Computed values

| formula | case | theory | remark | result |
|---|---|---|---|---|
| a-InGaZnO4 at a low density of 4.75 g/cm³ | Ga atom (bonded to 4 O; 2.95 Å from the defect) at interstitial H (charge -1; as H on metal; nearest metals Zn at 1.7 Å, In at 2.2 Å, In at 2.2 Å, Ga at 2.9 Å and In at 3.3 Å) | r2SCAN | not checked against measurements; a learned potential made the glass; usually not the lowest form at this charge; includes a lasting rearrangement of the glass; without the cell's charged background, about 0.2 eV higher per unit of positive charge; with the core hole its sign may differ | Ga 1s binding energy shift without final-state effects, relative to the Ga average in the defect-free film -0.43 eV; change in the atom's initial-state Ga 1s binding energy on introducing the defect -0.17 eV |
| amorphous In-Ga-Zn oxide (In:Ga:Zn = 1:3:2) | Ga atom (neighbours O at 1.84, 1.84 and 1.90 Å; H at 1.58 Å; nearest metal In at 3.00 Å; 1.58 Å from the defect) at an O vacancy holding one H (charge -1; as H on metal; the missing O was bonded to 2 In and 1 Ga; nearest metals In at 1.4 Å, In at 1.8 Å, Ga at 2.3 Å, Zn at 3.4 Å and Zn at 3.4 Å) | r2SCAN | not checked against measurements; a learned potential made the glass; metals trap two of the electrons, and in HSE06 such forms are almost never as stable as charge +1; without the cell's charged background, about 0.2 eV higher per unit of positive charge; with the core hole its sign may differ | Ga 1s binding energy shift without final-state effects, relative to the Ga average in the defect-free film -0.13 eV; change in the atom's initial-state Ga 1s binding energy on introducing the defect 0.23 eV |
| amorphous InGaZnO_x (In/Ga/Zn molar ratio 1/4/1) | Ga atom (bonded to 6 O; 2.80 Å from the defect) at interstitial H (charge -1; as a hydroxyl; nearest metals Ga at 2.4 Å, Ga at 2.4 Å, Ga at 2.4 Å, Ga at 2.5 Å and Ga at 2.8 Å) | r2SCAN | not checked against measurements; a learned potential made the glass; it may ionize in a larger cell; metals trap two of the electrons, and in HSE06 such forms are almost never as stable as charge +1; without the cell's charged background, about 0.2 eV higher per unit of positive charge; with the core hole its sign may differ | Ga 1s binding energy shift without final-state effects, relative to the Ga average in the defect-free film -0.09 eV; change in the atom's initial-state Ga 1s binding energy on introducing the defect -0.21 eV |
| amorphous InGaO_x (In/Ga = 1/1) | Ga atom (bonded to 5 O; 3.48 Å from the defect) at an O vacancy holding two H (charge 0; as two H on metals; the missing O was bonded to 1 In and 2 Ga; nearest metals Ga at 1.9 Å, Ga at 2.0 Å, In at 2.2 Å, In at 3.2 Å and Ga at 3.2 Å) | r2SCAN | not checked against measurements; a learned potential made the glass; with the core hole its sign may differ | Ga 1s binding energy shift without final-state effects, relative to the Ga average in the defect-free film 0.17 eV; change in the atom's initial-state Ga 1s binding energy on introducing the defect 0.06 eV |
| a-Ga2O3 | Ga atom (bonded to 5 O; to 4 O without the defect; 3.87 Å from the defect) at an O vacancy holding one H (charge -1; as H on metal; the missing O was bonded to 3 Ga; nearest metals Ga at 1.6 Å, Ga at 1.9 Å, Ga at 2.4 Å, Ga at 3.2 Å and Ga at 3.5 Å) | r2SCAN | not checked against measurements; a learned potential made the glass; metals trap two of the electrons, and in HSE06 such forms are almost never as stable as charge +1; without the cell's charged background, about 0.2 eV higher per unit of positive charge; with the core hole its sign may differ | Ga 1s binding energy shift without final-state effects, relative to the Ga average in the defect-free film -0.55 eV; change in the atom's initial-state Ga 1s binding energy on introducing the defect -0.18 eV |
| amorphous InGaZnO_x (In/Ga/Zn molar ratio 1/2/1) | Ga atom (bonded to 4 O; 3.08 Å from the defect) at interstitial H (charge -1; as a hydroxyl; nearest metals Zn at 2.3 Å, Ga at 2.4 Å, Zn at 2.9 Å, In at 2.9 Å and Ga at 3.0 Å) | r2SCAN | not checked against measurements; a learned potential made the glass; metals trap two of the electrons, and in HSE06 such forms are almost never as stable as charge +1; includes a lasting rearrangement of the glass; without the cell's charged background, about 0.2 eV higher per unit of positive charge; with the core hole its sign may differ | Ga 1s binding energy shift without final-state effects, relative to the Ga average in the defect-free film -0.22 eV; change in the atom's initial-state Ga 1s binding energy on introducing the defect 0.03 eV |
| amorphous InGaZnO_x (In/Ga/Zn molar ratio 2/2/1) | Ga atom (bonded to 4 O and 1 H; to 4 O without the defect; 2.11 Å from the defect) at interstitial H (charge -1; as H on metal; nearest metals In at 2.0 Å, Ga at 2.1 Å, In at 2.2 Å, Ga at 2.6 Å and Ga at 3.0 Å) | r2SCAN | not checked against measurements; a learned potential made the glass; usually not the lowest form at this charge; without the cell's charged background, about 0.2 eV higher per unit of positive charge; with the core hole its sign may differ | Ga 1s binding energy shift without final-state effects, relative to the Ga average in the defect-free film -0.09 eV; change in the atom's initial-state Ga 1s binding energy on introducing the defect -0.02 eV |
| amorphous GaZnO_x (Ga/Zn = 1/2) | Ga atom (bonded to 4 O; 3.11 Å from the defect) at an O vacancy (charge +2; the missing O was bonded to 4 Zn; nearest metals Zn at 2.2 Å, Zn at 2.6 Å, Zn at 3.0 Å, Ga at 3.1 Å and Zn at 3.2 Å) | r2SCAN | not checked against measurements; a learned potential made the glass; without the cell's charged background, about 0.2 eV higher per unit of positive charge; with the core hole its sign may differ | Ga 1s binding energy shift without final-state effects, relative to the Ga average in the defect-free film 0.37 eV; change in the atom's initial-state Ga 1s binding energy on introducing the defect -0.04 eV |
| amorphous In-Ga-Zn oxide (In:Ga:Zn = 2:1:1) | Ga atom (neighbours O at 1.83, 1.84, 1.89, 2.02 and 2.25 Å; nearest metal Zn at 2.96 Å), defect-free, quenched sample 6 | r2SCAN | not checked against measurements; a learned potential made the glass | Ga 1s binding energy shift without final-state effects, relative to the Ga average in the defect-free film -0.22 eV |
| amorphous InGaO_x (In/Ga = 3/1) | Ga atom (bonded to 4 O; 3.11 Å from the defect) at an O vacancy (charge 0; the missing O was bonded to 3 In and 1 Ga; nearest metals In at 1.9 Å, In at 2.2 Å, In at 2.5 Å, Ga at 3.1 Å and Ga at 3.5 Å) | r2SCAN | not checked against measurements; a learned potential made the glass; it may ionize in a larger cell; includes a lasting rearrangement of the glass; with the core hole its sign may differ | Ga 1s binding energy shift without final-state effects, relative to the Ga average in the defect-free film 0.16 eV; change in the atom's initial-state Ga 1s binding energy on introducing the defect 0.12 eV |
| amorphous InGaO_x (In/Ga = 1/2) | Ga atom (bonded to 5 O; 3.41 Å from the defect) at an O vacancy holding two H (charge 0; as two H on metals; the missing O was bonded to 1 In and 2 Ga; nearest metals Ga at 1.9 Å, In at 2.4 Å, In at 3.1 Å, Ga at 3.3 Å and Ga at 3.4 Å) | r2SCAN | not checked against measurements; a learned potential made the glass; includes a lasting rearrangement of the glass; with the core hole its sign may differ | Ga 1s binding energy shift without final-state effects, relative to the Ga average in the defect-free film -0.86 eV; change in the atom's initial-state Ga 1s binding energy on introducing the defect -0.46 eV |
| amorphous InGaZnO_x (In/Ga/Zn molar ratio 1/1/4) | Ga atom (bonded to 4 O; 3.23 Å from the defect) at interstitial H (charge +1; as a hydroxyl; nearest metals Zn at 2.5 Å, Zn at 2.5 Å, Zn at 2.6 Å, Zn at 2.7 Å and Ga at 3.2 Å) | r2SCAN | not checked against measurements; a learned potential made the glass; without the cell's charged background, about 0.2 eV higher per unit of positive charge; with the core hole its sign may differ | Ga 1s binding energy shift without final-state effects, relative to the Ga average in the defect-free film 0.19 eV; change in the atom's initial-state Ga 1s binding energy on introducing the defect 0.12 eV |